Simulation summary

Formula	Space group	System	Theory	Remark	Result
amorphous In-Ga-Zn oxide (In:Ga:Zn = 2:1:3)	-	O atom (bonded to 2 In and 3 Zn; to 1 In and 3 Zn without the defect; 3.54 Å from the defect) at an O vacancy holding one H (charge +1; as H on metal; the missing O was bonded to 1 Ga and 3 Zn; nearest metals Zn at 1.8 Å, Zn at 2.0 Å, Zn at 2.3 Å, Ga at 2.9 Å and Zn at 3.4 Å)	HSE06 on r²SCAN geometries	such values missed their lab check; a learned potential made the glass	quadrupole coupling C_Q of ¹⁷O 1.68 MHz
ordered Hf0.5Zr0.5O2	Pc, monoclinic	substitutional carbon impurity at the oxygen site next to an interstitial hydrogen atom, at an O site coordinated by 2 Hf and 1 Zr (mean distance 2.11 Å), magnetic moment 1 μB in charge state 0 and 0 μB in charge state -1, metastable configuration in charge state -1	DD-r²SCAN	one charge is never the lowest (negative U); the host also self-traps holes; such values missed their lab check	vertical emission energy if radiative (hole capture at charge -1) 2.10 eV; vertical photoionization energy (hole release from charge 0) 4.41 eV
Ta4N5	I4/m	dissolved Ti, rich limits set by the pure elements or spontaneous vacancies, ignoring other compounds	RPBE on r²SCAN geometries	not checked against measurements	equilibrium activation energy of diffusion as an interstitial, from its most stable site (Ta-rich) 5.47 eV; equilibrium activation energy of diffusion as an interstitial, from its most stable site (N-rich) 7.23 eV
HfSiO4	I4_1/amd, tetragonal	substitutional scandium impurity at the hafnium site, total magnetic moment 2 μB for q = +1 and 1 μB for q = 0	DD-r²SCAN	the same atoms are lower as another defect; such values missed their lab check	effective phonon energy (charge +1, along the +1/0 configuration coordinate) 34 meV; relaxation energy (charge 0, from the geometry of charge +1) 1.46 eV; Huang Rhys factor (charge 0, from the geometry of charge +1) 32; effective phonon energy (charge 0, along the +1/0 configuration coordinate) 40 meV; emission width at 0 K (electron capture at charge +1) 0.57 eV
amorphous 3:1:1 indium-gallium-zinc oxide	-	In atom (with a share of the trapped electrons; neighbours O at 2.16, 2.17 and 2.22 Å; nearest metal In at 3.04 Å; 2.89 Å from the defect) at interstitial H (charge -1; as a hydroxyl; nearest metals Ga at 2.4 Å, Zn at 2.5 Å, In at 2.6 Å, In at 2.8 Å and In at 2.9 Å)	HSE06 ΔSCF on r²SCAN geometries	not checked against measurements; a learned potential made the glass; it may ionize in a larger cell; metals trap two of the electrons, and in HSE06 such forms are almost never as stable as charge +1; includes a lasting rearrangement of the glass; without the cell's charged background, about 0.2 eV higher per unit of positive charge	core-level In 3d binding-energy shift (relative to its element's mean in the defect-free film) -0.49 eV
monoclinic ZrO2	-	substitutional germanium impurity at the zirconium site next to a substitutional tantalum impurity at the zirconium site, lowest-energy configuration for each charge state	DFT-r2SCAN	not checked against measurements	lowest principal value of the elastic dipole (positive if it expands the crystal) (charge -1, Fermi level at the valence band top) 1.3 eV; middle principal value of the elastic dipole (positive if it expands the crystal) (charge -1, Fermi level at the valence band top) 2.9 eV; highest principal value of the elastic dipole (positive if it expands the crystal) (charge -1, Fermi level at the valence band top) 8.9 eV
β-ZrF4(100) slab with one ZrF4 unit added	-	reaction Zr(en)* + 4 F* → ZrF4(en)(g) (en = ethylenediamine) at the added Zr atom (originally bonded to 6 F), A = 1.54 nm² per surface cell	ωB97M-V//r²SCAN+rVV10	not checked against measurements	desorption energy of the etch product 3.36 eV
SiC	P6_3mc, hexagonal	nitrogen interstitial at the 90-degree Si-core basal-plane Shockley partial, 4H polytype, Burgers vector 1/3⟨1-100⟩, line along ⟨11-20⟩, glide plane (0001), core structure: glide set, with the double-period reconstruction, one defect per 12.3 Å of line	HSE06 on r²SCAN geometries	the same calculation in r2SCAN missed its lab check in Si	binding energy to the dislocation (positive if they attract, Fermi level at mid-gap, charge +1 at the core and 0 in the bulk) 3.31 eV; binding energy to the dislocation (positive if they attract, charge +1) 3.93 eV; binding energy to the dislocation (positive if they attract, charge -1) 2.96 eV
MgO	Fm-3m	Ga on Mg's site next to Ga on Mg's site, charge -1, spin 1/2, about C2h symmetry, nucleus: Mg with 6 O at 2.01 to 2.12 Å, 4.24 Å from the atom with the most spin, mean of 4 alike	r²SCAN on HSE06 geometries	this charge is never the stable one; the isotropic part lacks core polarization	isotropic ²⁵Mg hyperfine coupling a -2.47 MHz; axial ²⁵Mg hyperfine coupling b (A∥ = a + 2b) -0.23 MHz
SrTiO3	Pm-3m, cubic	brittle cleavage parallel to the (111) crystallographic plane, Pm-3m perovskite, cleavage through an atomic plane with its atoms shared between the two fracture surfaces, O termination on one side, mixed Sr and O termination on the other	r²SCAN+rVV10 on r²SCAN geometries	not checked against measurements; in r2SCAN the structure is unstable, or nearly so, even before it's strained; may depend on the slab's thickness; this cut was chosen for its relaxed work, and a flat one may break fewer bonds	rigid work of separation (both faces together, unrelaxed) 5.92 J/m²
amorphous indium tin zinc oxide (In:Sn:Zn = 3:1:2 in atomic ratio) with interstitial hydrogen	-	S6 (145-atom structural model)	HSE06 (relaxed in HSE06)	a learned potential made the glass; not checked against measurements; the RPA puts such levels lower in energy	transition level below conduction band (+1/-1, between each charge's most stable site, counting only the hydride at -1) -1.08 eV; transition level below conduction band (+1/-1, between each charge's most stable site) -0.85 eV
amorphous oxide of Ga and Zn in the atomic ratio 1:2	-	Zn atom (bonded to 4 O; 3.17 Å from the defect) at an O vacancy (charge +2; the missing O was bonded to 1 Ga and 3 Zn; nearest metals Ga at 2.1 Å, Zn at 2.3 Å, Zn at 2.4 Å, Zn at 2.5 Å and Zn at 3.2 Å)	DFT-r2SCAN	not checked against measurements; a learned potential made the glass; without the cell's charged background, about 0.2 eV higher per unit of positive charge; with the core hole its sign may differ	initial-state Zn 1s binding-energy shift (relative to its element's mean in the defect-free film) 0.15 eV; initial-state Zn 1s binding-energy shift (relative to the same atom without the defect) 0.27 eV
MoOCl/Si-terminated Mo3Si(110) with an O precoverage of 8.9 nm⁻²	-	lateral cell area: 1.35 nm²	rev-vdW-DF2	this method missed its lab check on clean surfaces; the surface itself rearranges; the layer rearranges into a higher form than its reference, and a lower one may exist; the layer has a lower arrangement that the search missed	adsorption energy (negative if bound) -4.96 eV; change in adsorption energy from the clean surface (positive if weaker) 0.25 eV
ordered AlSb0.5As0.5	P-4m2, tetragonal	substitutional rhodium impurity at the aluminum site, chemically ordered alloy, elemental reservoirs (Δμ_i = 0 for all species)	DFT-HSE06	a hybrid suits this metal reservoir poorly; not checked against measurements	formation energy with Fermi level in mid gap 1.31 eV; most stable charge with Fermi level in mid gap 0.00 e; formation energy with Fermi level at valence band top (charge +1) 1.17 eV; formation energy with Fermi level at valence band top (charge 0) 1.31 eV; formation energy with Fermi level at valence band top (charge -1) 2.38 eV
HfO2	-	oxygen recoil atom, baddeleyite structure, monoclinic, a < b < c, β = 99°, Hf coordination 3, 192 atoms at 0 K, recoil vector about 3° from [-100], angle to nearest bond 59°, passing the Hf atom 3.4 Å ahead at a distance of 1.0 Å, individual MD run with 42.8 eV given to the struck atom	r²SCAN molecular dynamics	the pseudopotentials are a few % off in the closest collision	kinetic energy of the struck atom (at 27.47 fs) 6.64 eV; kinetic energy of the struck atom (at 42.22 fs) 5.28 eV; kinetic energy of the struck atom (at 62.42 fs) 0.36 eV; kinetic energy of the struck atom (at 94.09 fs) 1.49 eV; kinetic energy of the struck atom (at 139.49 fs) 0.52 eV; kinetic energy of the struck atom (at 207.73 fs) 0.60 eV
[Hg(C3H3O4)(H2O)4]⁺ in aqueous solution	-	distorted trigonal bipyramidal, singlet, ligand bound by 1 carboxyl O, protonated at carboxyl O; ligand, in any protonation state: malonate	ωB97M-V/SMD//B3LYP-D4 with no outer waters	-	HOMO energy -10.521 eV; LUMO energy (may be a diffuse state) -0.264 eV; continuum solvation energy -341.7 kJ/mol; dipole moment (about the center of mass) 8.54 D
layered hexagonal (held flat) Zn0.67Mg0.33O with Ga on 4.17% of the cation sites and compensating vacancies on 2.08% of the cation sites	-	stress-free, one quasi-random Zn29Mg16Ga2O48 cell	r²SCAN+rVV10	the same calculation in HSE06 missed its lab check	computed band gap (counting any defect levels) 1.83 eV
CoSi	P2_13, cubic	unsupported (100) film with a thickness of 1.75 nm, made, 32 atomic planes, top and bottom Co/Si-terminated and truncated 0.87 Å above the next Co/Si plane, ordered F adatoms on the top face at a coverage of 5.2 nm⁻², 300 K, in-plane transport along the better-conducting <100> axis, site-projected within atomic spheres	DFT-r2SCAN	magnetic here, unlike the bulk, perhaps spuriously; functionals differ widely on its moments	share of the ballistic conductance (layer 24 from the top, Co) 6.0 %; share of the ballistic conductance (layer 25 from the top, Co) 6.5 %; share of the ballistic conductance (layer 26 from the top, Si) 0.5 %; share of the ballistic conductance (layer 27 from the top, Si) 0.4 %; share of the ballistic conductance (layer 28 from the top, Co) 6.1 %; share of the ballistic conductance (layer 29 from the top, Co) 11.2 %
amorphous 2:1:2 indium-gallium-zinc oxide	-	H atom (neighbours In at 1.87 Å (which has 5 O), Zn at 1.93 Å (4 O); nearest O at 2.58 and 2.66 Å) at an O vacancy holding one H (charge -1; as H on metal; the missing O was bonded to 1 In, 1 Ga and 1 Zn; nearest metals Ga at 1.8 Å, Zn at 1.9 Å, Zn at 2.5 Å, In at 2.7 Å and Ga at 3.6 Å)	HSE06 on r²SCAN geometries	such values missed their lab check, which had only other elements; a learned potential made the glass; it may ionize in a larger cell; metals trap two of the electrons, and in HSE06 such forms are almost never as stable as charge +1	quadrupole coupling C_Q of ²H 0.034 MHz; field-gradient asymmetry η 0.77
surface reaction SiH2I2(a) → SiHI2(a) + H(a) on the Si termination of NiSi2(111) in the presence of 15.6 preadsorbed Si atoms per nm²	-	lateral cell area: 1.15 nm²	harmonic transition-state theory on rev-vdW-DF2	this method missed its lab check on clean surfaces' barriers; a lower path, on which other bonds change too, may exist; only an estimate, as no saddle converged	log10 of the forward rate constant in s⁻¹ (200 °C) 6.8; log10 of the forward rate constant in s⁻¹ (300 °C) 7.7; log10 of the forward rate constant in s⁻¹ (400 °C) 8.3; log10 of the reaction probability per collision from the gas (300 °C) -5.1
GaN	-	substitutional magnesium impurity at the gallium site next to an interstitial fluorine atom, charge 0, Cs symmetry, local vibrational mode: the 3rd highest of 6, mostly of atoms other than the defect's F and Mg	DFT-r2SCAN	may lie within the host's longitudinal optical band	harmonic wavenumber 750 cm-1
stibnite Sb2S3	Pnma	As on S's site, on the 4c site with 3 Sb neighbours at a mean 2.72 Å	DD-RSH-CAM	an unsure finite-size correction; this method missed its lab check	transition level above valence band (+5/-1) 0.67 eV; transition level below conduction band (+5/-1) 1.14 eV
one Nb-for-Si substitution 3.1 Å deep in PtSi(011) with Si termination	-	b < a < c setting, Nb relaxes off-site	rev-vdW-DF2	this method missed its lab check on pure metals	substitution energy (Nb taken from solid Nb, Si returned to solid Si) 1.49 eV; segregation energy (from the like site 5.1 Å deep, negative if this site is favored) -0.39 eV
H-terminated GaN(000-1)	-	neutral Ca atom on Ga's site, three-quarters of the surface atoms H-terminated, A = 1.05 nm² per cell	r²SCAN+rVV10	this method missed its lab check; includes a rearrangement of the surface; may include the trapping of the dopant's carrier; the polar slab has an unscreened field	segregation energy from the sixth atomic layer to the fourth atomic layer (negative if favourable) -0.31 eV
O diffusion in bulk bcc Nb	-	-	DFT-r2SCAN	this method missed its lab check	energy of the substitutional O above the most stable state of O there 2.05 eV; energy of the interstitial O above the most stable state of O there 0.00 eV
(Y, W):ZrO2, antipolar orthorhombic Pbca, Y/(all cations) = 6.25%, W/(all cations) = 3.12%	-	fully relaxed, single Zr29Y2WO64 SQS	r²SCAN+rVV10	-	effective coordination number of O 3.4; mean bond length of O 2.142 Å
Ga(OH)2(H2O)–NH2 in an aqueous environment	-	pre-attack state, target bond denoted by the dash	B3LYP-D4/C-PCM	-	Ga-N distance (bond to the leaving group) 2.020 Å
hydroxylated hexagonal (wurtzite) ZnO(10-10) with terminal OH at 3.0, bridging OH at 3.0 and H2O at 3.0 per nm²	-	N atom (in C9H24HfN3; bonded to 2 C and Hf; one of 3 alike) of the adsorbed product of the step O-H* + Hf(NEtMe)4 → O-Hf(NEtMe)3* + HNEtMe, adsorbate coverage of 0.75 per nm²	r²SCAN ΔSCF on r²SCAN+rVV10 geometries	not checked against measurements; the product may have lower forms	core-level N 1s binding-energy shift (relative to N bonded to 2 C and Hf in gaseous Hf(NEtMe)4) -0.98 eV; initial-state part of the N 1s shift (relative to N bonded to 2 C and Hf in gaseous Hf(NEtMe)4) -0.17 eV; final-state (screening) part of the N 1s shift (relative to N bonded to 2 C and Hf in gaseous Hf(NEtMe)4) -0.81 eV
(0001) surface of β-Si3N4 bearing 6.0 NH2 and 6.0 NH per square nanometer	-	band of the Si-N stretch of NH2 bonded to Si (mixed with the motion of the slab's own bonds; 4 modes per cell) at the reacting site before the step N-H* + HfCl4 → N-HfCl3* + HCl, A_cell = 1.5 nm²	DFT-PBEsol	such values missed their lab check in r2SCAN+rVV10	harmonic wavenumber (intensity-weighted mean) 821 cm-1
AlN	-	substitutional yttrium impurity at the aluminum site next to a substitutional zirconium impurity at the aluminum site, charge 0, spin 1/2, about Cs symmetry, nucleus: Al with 4 N at 1.82 to 1.91 Å, 3.29 Å from the atom with the most spin, mean of 2 alike	DFT-HSE06	the isotropic part lacks core polarization	isotropic ²⁷Al hyperfine coupling a 3.70 MHz; axial ²⁷Al hyperfine coupling b (A∥ = a + 2b) 0.94 MHz
α-cristobalite SiO2(101) with 4.9 single silanols per nm²	-	C atom (in C8H21HfN2S; bonded to 3 H and C; one of 4 alike) of the adsorbed product of the step O-Hf(NEt2)3* + H2S → O-Hf(NEt2)2(SH)* + HNEt2 (earlier: Hf(NEt2)4 binds at O-H and loses NEt2 as HNEt2), coverage 0.61 per nm²	r²SCAN ΔSCF on r²SCAN+rVV10 geometries	not checked against measurements; the product may have lower forms	core-level C 1s binding-energy shift (relative to C bonded to 3 H and C in gaseous Hf(NEt2)4) -0.15 eV; initial-state part of the C 1s shift (relative to C bonded to 3 H and C in gaseous Hf(NEt2)4) 0.22 eV; final-state (screening) part of the C 1s shift (relative to C bonded to 3 H and C in gaseous Hf(NEt2)4) -0.37 eV
Mg-substituted polar orthorhombic HfO2 with Mg on 3.12% of cation sites, having compensating vacancies on 1.56% and uncompensated vacancies on 3.12% of its O sites	-	fully relaxed, single Hf31MgO61 SQS	DFT-HSE06	not checked against measurements	mean static permittivity (at fixed strain) 20.8; mean optical permittivity 4.63; static permittivity along the long axis a (at fixed strain) 18.3; static permittivity along b (at fixed strain) 22.0; static permittivity along the polar axis c (at fixed strain) 22.1